Simulation summary

formula, symmetry, case, method, result
orthorhombic C₂LaNi, Amm2, "partner: MgO(001), face: (0 0 1)", r2SCAN, work of adhesion to MgO(001) (r2SCAN) 0.41 J/m²; W_adh/(2γ_film) on MgO(001) calculated with r²SCAN 0.12
orthorhombic B₂TaV₂W, Amm2, "partner: MgO(001), face: (0 0 1)", r2SCAN, work of adhesion to MgO(001) (r2SCAN) 2.25 J/m²
orthorhombic AlC₂V₅, Immm, -, r2SCAN, work of adhesion to MgO(001) (r2SCAN) 1.13 J/m²
CoNi, Pmma, partner: MgO(001), r2SCAN, work of adhesion to MgO(001) (r2SCAN) 1.20 J/m²; W_adh/(2γ_film) on MgO(001) calculated with r²SCAN 0.22
tetragonal FLaRuSi, P4/nmm, partner: MgO(001), r2SCAN, work of adhesion to MgO(001) (r2SCAN) 0.82 J/m²; W_adh/(2γ_film) on MgO(001) calculated with r²SCAN 0.47
fcc La, Fm-3m, -, r2SCAN, work of adhesion to MgO(001) (r2SCAN) 0.29 J/m²; MgO(001) interface energy σ_int from r2SCAN DFT 1.51 J/m²; W_adh/(2γ_film) on MgO(001) calculated with r²SCAN 0.21
tetragonal LaORhSi, P4/nmm, partner: MgO(001), r2SCAN, work of adhesion to MgO(001) (r2SCAN) 0.94 J/m²
orthorhombic Al₃HfYZr₇, Amm2, -, r2SCAN, work of adhesion to MgO(001) (r2SCAN) 1.72 J/m²
V5CuB6, Amm2, "partner: MgO(001), face: (0 0 1)", r2SCAN, work of adhesion to MgO(001) (r2SCAN) 2.49 J/m²; W_adh/(2γ_film) on MgO(001) calculated with r²SCAN 0.44
Sc5Cu2Bi, P4/mmm, partner: MgO(001), r2SCAN, work of adhesion to MgO(001) (r2SCAN) 1.54 J/m²
LaSc26Bi13, P4mm, -, r2SCAN, work of adhesion to MgO(001) (r2SCAN) 0.54 J/m²
TiV11B8C4, Cmmm, partner: MgO(001), r2SCAN, work of adhesion to MgO(001) (r2SCAN) 2.41 J/m²; W_adh/(2γ_film) on MgO(001) calculated with r²SCAN 0.42